First-principles data

amorphous-phase InGaZnO$_{4}$, Ga atom (bonded to 4 O; 3.73 Å from the defect) at an O vacancy holding one H (charge +1; as H on metal; the missing O was bonded to 3 In and 1 Zn; nearest metals Zn at 1.8 Å, In at 2.2 Å, In at 2.3 Å, In at 2.5 Å and Zn at 3.0 Å)
functional: LAK on r2SCAN geometries
remark: such values missed their lab check; a learned potential made the glass
⁷¹Ga NMR quadrupolar coupling parameter C_Q: 11.7 MHz